Computed values

orthorhombic MnCoPd2 (space group Pmmm, #47), (110)-oriented surface, 8.9 Å film / revPBE / density of states within about 0.2 eV of the Fermi level 0.978 states/eV per atom / spin polarisation near the Fermi level -65.74 % / largest spin moment on one atom 4.001 μB
rutile VO2 (space group P42/mnm), (100) surface, 4.5 Å film / RPBE / density of states within about 0.2 eV of the Fermi level 0.376 states/eV per atom / spin polarisation near the Fermi level 99.96 % / largest spin moment on one atom 1.042 μB
TaC, (110) film, about 9 Å thick / DFT (r2SCAN) / density of states within about 0.2 eV of the Fermi level 0.336 states/eV per atom
trigonal NbVN2 (space group P3m1, #156) / WC / density of states within about 0.2 eV of the Fermi level 0.514 states/eV per atom / mean Fermi velocity 2.784 10⁵ m/s
orthorhombic Ge3Si2C (space group Imm2, #44), (100)-oriented surface, 5.5 Å film / DFT (LDA) / density of states within about 0.2 eV of the Fermi level 0.390 states/eV per atom
bcc Li, (110)-oriented surface, 9.7 Å film / DFT-PBEsol / density of states within about 0.2 eV of the Fermi level 0.514 states/eV per atom
Au, (111) film, about 12 Å thick, with Pt for the outermost Au / DFT-PBE / density of states within about 0.2 eV of the Fermi level 0.502 states/eV per atom
trigonal Sn2Pb3Si3 (space group P3m1, #156), (11-20)-oriented surface, 6.6 Å film / DFT (r2SCAN) / density of states within about 0.2 eV of the Fermi level 0.262 states/eV per atom
trigonal AuCuSn2 (space group P-3m1, #164), (11-20)-oriented surface, 8.6 Å film / DFT-PBEsol / density of states within about 0.2 eV of the Fermi level 0.447 states/eV per atom
ZrTi2 (space group P6/mmm), (10-10) surface, 4.0 Å film / DFT-PBEsol / density of states within about 0.2 eV of the Fermi level 2.596 states/eV per atom
monoclinic Rh3Te4 (space group C2/m, #12) / AM05 / density of states within about 0.2 eV of the Fermi level 0.585 states/eV per atom
trigonal In3PSb2 (space group P3m1, #156) / PBE+D3 / density of states within about 0.2 eV of the Fermi level 0.063 states/eV per atom
orthorhombic PtPdSi2 (space group Pmn21, #31) / DFT-PBEsol / density of states within about 0.2 eV of the Fermi level 0.231 states/eV per atom
full-Heusler MnCo2Sb, (110)-oriented surface, 8.4 Å film / DFT-PBEsol / density of states within about 0.2 eV of the Fermi level 0.577 states/eV per atom / spin polarisation near the Fermi level 23.48 % / largest spin moment on one atom 3.605 μB
VWSi4 (space group Cmmm), (010) surface, 15.6 Å film / r²SCAN+rVV10 / density of states within about 0.2 eV of the Fermi level 0.500 states/eV per atom
rhombohedral Sc2SeTe2 (space group R-3m, #166) / LDA (VWN) / density of states within about 0.2 eV of the Fermi level 0.090 states/eV per atom
γ-FeSi2, (111)-oriented surface, 6.2 Å film / DFT-PBE / density of states within about 0.2 eV of the Fermi level 0.781 states/eV per atom / largest spin moment on one atom 0.000 μB
Ti2C (space group Fd-3m), (001) surface, 6.4 Å film / DFT-PBEsol / density of states within about 0.2 eV of the Fermi level 0.777 states/eV per atom
hexagonal TiSSe (space group P63mc, #186) / DFT (LDA) / density of states within about 0.2 eV of the Fermi level 0.283 states/eV per atom
cubic Li2AgSn (space group F-43m, #216), (110)-oriented surface, 4.7 Å film / r²SCAN+rVV10 / density of states within about 0.2 eV of the Fermi level 0.389 states/eV per atom
orthorhombic PtNiSi2 (space group Pmc21, #26), (010)-oriented surface, 17.4 Å film / r²SCAN+rVV10 / density of states within about 0.2 eV of the Fermi level 0.404 states/eV per atom
rhombohedral MgSiP2 (space group R-3m, #166) / DFT (r2SCAN) / density of states within about 0.2 eV of the Fermi level 0.321 states/eV per atom / mean Fermi velocity 5.732 10⁵ m/s
tetragonal CdIn (space group P4/nmm, #129), (110)-oriented surface, 8.9 Å film / PW91 / density of states within about 0.2 eV of the Fermi level 0.440 states/eV per atom
orthorhombic HfTi2N3 (space group Immm, #71), (001)-oriented surface, 9.2 Å film / DFT-PBEsol / density of states within about 0.2 eV of the Fermi level 0.342 states/eV per atom